First-principles data

Compound	Case	Method	Remark	Result
CH2C(ads) → CH2(ads) + C(ads) on Ru(0001)	-	RPBE//rev-vdW-DF2	not checked against measurements	reaction energy (each species adsorbed separately) 0.34 eV
H-transfer step from adsorbed CCHCHCHC to the Mo(110) surface, CCHCHCHC* → CCHCHCC* + H*	-	optB88-vdW//rev-vdW-DF2	not checked against measurements	reaction energy (each species adsorbed separately) -0.32 eV
clean W(110)	reaction Hf(NEtMe)4 → C12H31HfN4* + H* (by C-H scission; Hf(NEtMe)4 = tetrakis(ethylmethylamido)hafnium) at a full inhibitor layer of trimethoxy(propyl)silane (bound by Si(nPr)(OMe)3 → SiC5H13O2* + CH2O* + ½ H2; 2.0 per nm²), less one molecule per cell,, surface cell area 1.48 nm²	optB88-vdW//r2SCAN+rVV10	not checked against measurements; the reference layer relaxed to a lower form	reaction energy (from the separated reactants to the adsorbed products) -1.57 eV
non-crystalline Si3N4 with 4.3 surface NH2 and 4.3 surface NH per square nanometer	reaction N-H* + Hf(NO3)4 → N-Hf(NO3)3* + HNO3 at a full inhibitor layer of acetylacetone (enol) (bound by Hacac + NH2* → C5H7O2* + NH3; 3.4 per nm²), less one molecule per cell,, surface cell area 1.16 nm²	r2SCAN+rVV10	not checked against measurements; its edge-sharing tetrahedra may be unusually reactive; one patch of a glass that a learned potential made; the slab has a lower form	reaction energy (from the separated reactants to the separated products) 0.68 eV
clean GaAs (110)	reaction Sb (adatom) + As (top layer) → Sb (top layer) + As (adatom) (an adatom's exchange into the top layer), 1.35 nm² supercell	r2SCAN+rVV10	not checked against measurements	reaction energy 0.52 eV
hydroxylated (0001) face of α-phase Al2O3 carrying 15.3 × 10¹⁴ bridging OH/cm²	etch step *Al + *OH + HF(g) + NH3(g) → *Al-F + H2O(g) + NH3(g) (HF turning OH into H2O, with NH3 as the proton's relay), 1.37 nm² supercell	rev-vdW-DF2//r2SCAN+rVV10	not checked against measurements; a surface atom is also pulled from its site	reaction energy (from the separated reactants to the separated products) 1.37 eV; reaction energy (from the separated reactants to the adsorbed products, before desorption) -0.07 eV
Zr2Al2O7 (amorphous)	reaction Zr-O + HF → Zr-F + H-O of one molecule with one Zr-O bond, local geometry of one site picked for a low-energy final state: 2.22 Å bond from the attacked Zr (7 O ligands) to the leaving O (bound to 3 Zr, angles to the bond 87° and 104°)	r2SCAN on r2SCAN+rVV10 geometries	the same calculation in r2SCAN+rVV10 missed its lab check on reaction energies; a learned potential made the glass; other bonds change too; the search is unsure in glasses with a metal; the molecule splits at another bond first	reaction energy (from the free gas and the empty glass, negative if favourable) -1.32 eV
the reaction CCCC* → CCC* + C* on Si-terminated Mo3Si(110)	-	rev-vdW-DF2	not checked against measurements	reaction energy (each species adsorbed separately) 1.02 eV
Si0.5Ge0.5(001)-2×1 with co-adsorbed H on surrounding sites	reaction Cl* + H* → HCl(g) (recombinative desorption) at neighbouring atoms of two dimers in one row (Si-Cl and Si-H), 2.46 nm² supercell	r2SCAN+rVV10	not checked against measurements; one random arrangement of the alloy	reaction energy (to the separated products) 3.19 eV; reaction energy (to the adsorbed products, before desorption) 2.94 eV; desorption energy of the gaseous product 0.26 eV
elementary step OH* + * → H* + O* on Ir(111) with 9.7 O/nm² pre-adsorbed	supercell area of 1.03 nm²	rev-vdW-DF2	not checked against measurements; the layer rearranges into a higher form than its reference, and a lower one may exist; the search may have missed a lower arrangement of the layer	reaction energy (each species adsorbed separately) 0.85 eV
amorphous SiO2 with 4.1×10¹⁴ OH/cm²	reaction O-H* + (O)2Si(OEt)2* → (O)3Si(OEt)* + EtOH (later ligand exchange; following O-H* + Si(OEt)4 → O-Si(OEt)3* + EtOH and then O-H* + O-Si(OEt)3* → (O)2Si(OEt)2* + EtOH; the grafted Si is bonded to two O of the surface), 1.45 nm² supercell	r2SCAN+rVV10	not checked against measurements; may be largely strain; one patch of a glass that a learned potential made	reaction energy (to the separated products) 1.75 eV; reaction energy (to the adsorbed products, before desorption) 0.94 eV; desorption energy of the gaseous product 0.81 eV
the reaction Al(C2H5)2Cl* → Al(C2H5)2* + Cl* on Al-terminated Al3Ta(110)	-	optB88-vdW//rev-vdW-DF2	this method puts whole depositions too far uphill	reaction energy (each species adsorbed separately) 0.46 eV
reaction Al(CH3CH(CH2)CH3)(acac)* → Al(CH3CH(CH2)CH3)* + acac* on Al-terminated θ-CuAl2(001)	acac: acetylacetonate	RPBE//rev-vdW-DF2	this method puts whole depositions too far uphill; the surface itself rearranges	reaction energy (each species adsorbed separately) 0.47 eV
the reaction CH3CH2OH* → CH3CHOH* + H* on Co(0001)	-	RPBE//rev-vdW-DF2	not checked against measurements	reaction energy (each species adsorbed separately) 0.51 eV
Ti(NH)I3*-to-Ti(HI)NI2* step over the N/Ti-terminated TiN(100) facet	-	RPBE//rev-vdW-DF2	this method puts whole depositions too far uphill; a bond is so stretched that an adsorbate may be little more than its pieces	reaction energy (each species adsorbed separately) 2.12 eV
elementary step cyclo[C(C)CHCHCHCH]* + O* -> cyclo[C(C)CCHCHCH]* + OH* on the Rh(211) surface	-	r2SCAN+rVV10//rev-vdW-DF2	not checked against measurements; the slab's lower magnetic state isn't used	reaction energy (each species adsorbed separately) -0.06 eV